Calculated properties

Task: estimate the ωB97M-V/SMD//B3LYP-D4 result for the aqueous cleavage of the Si-O bond of SiF3-OSn(OH)3 (a cluster model of a silicate of Sn) by H3PO4 (3 further explicit waters, etchant at 1 mol/L, an alternative to the lowest path found, associative path) (remark: this method missed its lab check; the metal has fewer neighbors than in many solids, so may react far more easily than its film; the metal may hold too few waters; forms with a further bridge, which can be much lower, were left out).
Answer: activation free energy at 25 °C (largest rise from the reactants or any earlier minimum) 49.8 kJ/mol

Task: estimate the ωB97M-V/SMD//B3LYP-D4 result for the HF/H3O⁺ etching step that cleaves the Ge-H bond of GeH3-H in aqueous solution (3 more waters included explicitly, 1 mol dm⁻³ etchant with its components already associated, proceeds directly with no adduct) (remark: this method missed its lab check; ωB97M-V's barriers for Ge and SiGe are far above those from measured etch rates).
Answer: activation free energy at 25 °C (largest rise from the reactants or any earlier minimum) 133.8 kJ/mol and log10 of the Eyring rate constant per bond (s⁻¹) at 25 °C and 1 M preassociated etchant -10.7

Task: estimate the ωB97M-V/SMD//B3LYP-D4 result for the aqueous oxidation of the Si-H bond of Si(SiH3)2(OH)-H (a cluster model of silicon) by H2SO5 (3 further explicit waters, etchant at 1 mol/L, its parts already together, multistep oxidation) (remark: this method missed its lab check).
Answer: activation free energy at 25 °C (largest rise from the reactants or any earlier minimum) 119.4 kJ/mol and log10 of the Eyring rate constant per bond (s⁻¹) at 25 °C and 1 M preassociated etchant -8.1

Q: What does ωB97M-V/SMD//B3LYP-D4 give for the aqueous reaction Zr(OSiH3)2(OH)-OSiH3 + F⁻ (Zr–O cleavage, Zr silicate cluster model) (3 additional explicit water molecules, 1 M etchant, alternative to the lowest pathway found, incoming group binds to the metal first) (remark: this method missed its lab check; the metal has fewer neighbors than in many solids, so may react far more easily than its film; the metal may hold too few waters; ωB97M-V's barriers on metals are below measured ones; forms with a further bridge, which can be much lower, were left out)?
A: The activation free energy at 25 °C (largest rise from the reactants or any earlier minimum) is 74.1 kJ/mol.

Task: estimate the LC-ωPBE-D3(BJ)/SMD//B3LYP-D4 result for the aqueous cleavage of the Ge-O bond of Ge(GeH3)2(OH)-OGeH3 (a cluster model of germanium's native oxide) by water (3 further explicit waters, in pure water, direct path with no adduct) (remark: this method missed its lab check).
Answer: activation free energy at 25 °C (largest rise from the reactants or any earlier minimum) 93.8 kJ/mol and log10 of the per-bond transition state theory rate in s⁻¹ at 25 °C in pure H2O -3.6

Q: What does ωB97M-V/SMD//B3LYP-D4 give for the wet-etch step in which aqueous HF2⁻ breaks the Sc-O bond of the Sc2O3 cluster model ScCl2(H2O)-OSc(OH)2(H2O) (3 additional explicit water molecules, 1 M etchant, alternative to the lowest pathway found, incoming group binds to the metal first) (remark: this method missed its lab check; the metal has fewer neighbors than in many solids, so may react far more easily than its film; the metal may hold too few waters; ωB97M-V's barriers on metals are below measured ones; forms with a further bridge, which can be much lower, were left out)?
A: The activation free energy at 25 °C (largest rise from the reactants or any earlier minimum) is 56.1 kJ/mol.

Q: What does LC-ωPBE-D3(BJ)/SMD//B3LYP-D4 give for cleavage of the Si-C bond in SiF3-C2H5 by aqueous HF, a cluster model for as-deposited and plasma-treated low-k dielectrics (with 3 extra explicit water molecules and 1 M etchant, via an associative route) (remark: this method missed its lab check)?
A: The activation free energy at 25 °C (largest rise from the reactants or any earlier minimum) is 136.7 kJ/mol and the log₁₀(k_TST/s⁻¹) per bond (25 °C, [etchant] = 1 M) is -11.1.

Task: estimate the LC-ωPBE-D3(BJ)/SMD//B3LYP-D4 result for H3O⁺-mediated acid hydrolysis of GeH3-H at the germanium–hydrogen bond in aqueous media (microsolvated by 3 additional H2O, c(etchant) = 1 mol/L, direct path without an adduct) (remark: this method missed its lab check; ωB97M-V's barriers for Ge and SiGe are far above those from measured etch rates).
Answer: activation free energy at 25 °C (largest rise from the reactants or any earlier minimum) 150.4 kJ/mol and log₁₀(k_TST/s⁻¹) per bond (25 °C, [etchant] = 1 M) -13.5

Q: What does PBE0-D3(BJ)/SMD//B3LYP-D4 give for the wet-etch step in which H2O2 cleaves the Al-N bond of Al(NH2)2(NH3)-NHAl(NH2)2(NH3), a cluster representing AlN, in water without breaking its own O-O bond (3 additional explicit water molecules, 1 M etchant, alternative to the lowest pathway found, incoming group binds to the metal first) (remark: this method missed its lab check; the metal has fewer neighbors than in many solids, so may react far more easily than its film; the metal may hold too few waters; ωB97M-V's barriers on metals are below measured ones; forms with a further bridge, which can be much lower, were left out)?
A: The activation free energy at 25 °C (largest rise from the reactants or any earlier minimum) is 55.2 kJ/mol.

Q: What does PBE0-D3(BJ)/SMD//B3LYP-D4 give for the breaking of the Hf-O bond in a cluster model of HfO2, Hf(OH)F2-OHf(OH)3, on reaction with H3PO4 in the aqueous phase (3 additional explicit H₂O, etchant at 1 mol L⁻¹, path starting with binding of the new group at the metal center) (remark: this method missed its lab check; the metal has fewer neighbors than in many solids, so may react far more easily than its film; the metal may hold too few waters; ωB97M-V's barriers on metals are below measured ones; forms with a further bridge, which can be much lower, were left out)?
A: The maximum Gibbs energy rise from the reactants or any on- or off-path minimum to a later transition state at 25 °C is 48.5 kJ/mol and the log₁₀(k_TST/s⁻¹) per bond (25 °C, [etchant] = 1 M) is 4.3.

Task: estimate the PBE0-D3(BJ)/SMD//B3LYP-D4 result for the aqueous cleavage of the Si-Si bond of Si(OSiH3)2(SiH3)-SiH3 (a cluster model of silicon under its native oxide) by F⁻ (with 3 extra explicit water molecules and 1 M etchant, via an associative route) (remark: this method missed its lab check; B3LYP-D4 and ωB97M-V disagree, so the saddle may be misplaced).
Answer: activation free energy at 25 °C (largest rise from the reactants or any earlier minimum) 70.7 kJ/mol and log₁₀(k_TST/s⁻¹) per bond (25 °C, [etchant] = 1 M) 0.4

Q: What does PBE0-D3(BJ)/SMD//B3LYP-D4 give for the breaking of the Si-N bond by F⁻(aq) in silicon nitride modeled as the cluster SiF3-NHSiH3 (2 added explicit waters, c(etchant) = 1 mol/L, associative path instead of the lowest path located) (remark: this method missed its lab check; ωB97M-V's Si-N barriers are far below those from measured etch rates)?
A: The activation free energy at 25 °C (largest rise from the reactants or any earlier minimum) is 37.4 kJ/mol.

Q: What does r2SCAN-D4/SMD//B3LYP-D4 give for HCl-mediated Ge–O cleavage of Ge(OH)F2-OSiH3 in water (cluster model for the oxide of SiGe) (3 more waters included explicitly, 1 mol dm⁻³ etchant with its components already associated, proceeds associatively) (remark: this method missed its lab check; another path, with a much lower barrier, may be taken instead)?
A: The activation free energy at 25 °C (largest rise from the reactants or any earlier minimum) is 34.3 kJ/mol and the log10 of the Eyring rate constant per bond (s⁻¹) at 25 °C and 1 M preassociated etchant is 6.8.

Q: What does ωB97M-V/C-PCM//B3LYP-D4 give for the breaking of the Zn-S bond in a cluster model of ZnS, Zn(OH)(H2O)2-SH, on reaction with H3PO4 in the aqueous phase (3 additional explicit H₂O, etchant at 1 mol L⁻¹, path starting with binding of the new group at the metal center) (remark: this method missed its lab check; the metal has fewer neighbors than in many solids, so may react far more easily than its film; the metal may hold too few waters; ωB97M-V's barriers on metals are below measured ones)?
A: The activation free energy at 25 °C (largest rise from the reactants or any earlier minimum) is 53.0 kJ/mol and the log₁₀(k_TST/s⁻¹) per bond (25 °C, [etchant] = 1 M) is 3.5.

Task: estimate the LC-ωPBE-D3(BJ)/SMD//B3LYP-D4 result for the aqueous oxidation of the Ge-Si bond of GeH(SiH3)2-SiH3 (a cluster model of SiGe) by H2O2 with HF (3 further explicit waters, etchant at 1 mol/L, its parts already together, an alternative to the lowest path found, one-step oxidation) (remark: this method missed its lab check; ωB97M-V's barriers for Ge and SiGe are far above those from measured etch rates).
Answer: activation free energy at 25 °C (largest rise from the reactants or any earlier minimum) 151.6 kJ/mol

Task: estimate the LC-ωPBE-D3(BJ)/SMD//B3LYP-D4 result for the breaking of the Ga-P bond in a cluster model of GaP, Ga(OH)2(H2O)-PH2, on reaction with H3PO4 in the aqueous phase (4 additional explicit H₂O, etchant at 1 mol L⁻¹, path starting with binding of the new group at the metal center) (remark: this method missed its lab check; the metal has fewer neighbors than in many solids, so may react far more easily than its film; the metal may hold too few waters; ωB97M-V's barriers on metals are below measured ones).
Answer: activation free energy at 25 °C (largest rise from the reactants or any earlier minimum) 55.7 kJ/mol and log₁₀(k_TST/s⁻¹) per bond (25 °C, [etchant] = 1 M) 3.0